Calculated properties

Formula & Symmetry & Case & Theory & Remark & Result \\
\hline
tetragonal Nb$_{4}$Ta$_{3}$Sc & #123 & - & HISS & - & calculated bandgap energy 0.00 eV \\
orthorhombic IrMn$_{2}$B$_{2}$ & #65 & - & PBEsol & - & frequency of the lowest Γ-point optical mode (negative values denote imaginary frequencies) 129.1 cm-1 \\
orthorhombic Sc$_{2}$GeO$_{5}$ & #36 & - & rigid-ion Morse (force field) & doubtful: the cell is unstable against strain in DFT & G$_{H}$ 75.87 GPa; Hill Young's modulus E$_{H}$ 196.8 GPa; ν$_{H}$ 0.297; longitudinal wave velocity of the polycrystalline aggregate 7.947 km s⁻¹; polycrystalline transverse sound velocity 4.269 km s⁻¹; elastic Debye temperature θ$_{D}$ 618.3 K \\
cubic GeSi$_{2}$N$_{4}$ & #227 & - & r2SCAN & - & cell parameter a 7.888 Å; ρ 5.003 g/cm³; average distance from each atom to its closest neighbor 1.871 Å; distance from silicon to the closest atom in its first coordination shell 1.885 Å; maximum distance from Si to its first-shell neighbors 1.885 Å \\
rhombohedral NiRu$_{3}$Sc$_{2}$ & #166 & - & r2SCAN & - & basal-plane resistivity due to electron-phonon scattering at 300 K 26.93 μΩ cm; ρ$_{c}$ (phonon-limited, 300 K) 136.3 μΩ cm; λ$_{ep}$ 0.482; electron MFP at 300 K 6.093 nm \\
hexagonal CoTlCl$_{3}$ & #194 & - & HSE06 & doubtful & calculated bandgap energy 3.17 eV \\
rhombohedral ordered Mg$_{0.75}$Zn$_{0.25}$O & #166 & [1-100] axis strained uniaxially by +1.6% & r2SCAN & - & strain energy per atom 2.047 meV per atom; applied uniaxial stress (σ > 0 for tension) 4.531 GPa \\
rhombohedral NiSrF$_{6}$ & #148 & - & DD-RSH-CAM & - & calculated bandgap energy 8.19 eV \\
tetragonal ZnIr$_{3}$ & #139 & - & LDA & - & density of states N(E) averaged over approximately E$_{F}$ ± 0.2 eV 0.541 states/eV per atom; average v$_{F}$ 4.762 10⁵ m/s \\
Hf4AlPC2 & P-6m2 & on the lattice of Hf4InPC2 & PBEsol & - & calculated bandgap energy 0.00 eV \\
LaHg3Al & I4mm & +0.5% biaxial strain in the (001) plane & HSE06 & without LO-TO splitting & highest phonon wavenumber at q = 0 (without LO–TO splitting) 297 cm-1 \\
LaPt3B & Pm-3m & - & BLYP & - & heat of formation -0.75 eV atom⁻¹ \\
orthorhombic HfSiC$_{2}$ & #31 & - & PET-OMAD-S (machine-learned potential) & - & heat of formation -0.25 eV atom⁻¹ \\
hexagonal InY$_{2}$ & #194 & uniaxial ε_[1-100] = +2.4%, ε$_{⊥}$ = 0 & HSE06 & - & density of states N(E) averaged over approximately E$_{F}$ ± 0.2 eV 1.032 states/eV per atom; strain energy per atom 4.360 meV per atom; applied uniaxial stress (σ > 0 for tension) 1.964 GPa \\
RbBrF2 & P63/mmc & +1% biaxial strain in the (0001) plane & HSE06 & - & cell parameter a 4.638 Å; unit-cell edge length c 12.13 Å; ρ 2.990 g/cm³; average distance from each atom to its closest neighbor 2.191 Å; distance from bromine to the closest atom in its first coordination shell 1.959 Å; maximum distance from Br to its first-shell neighbors 1.959 Å \\
Ta2V3N5 & P-6m2 & - & PET-OMat-S (machine-learned potential) & - & heat of formation -1.16 eV atom⁻¹ \\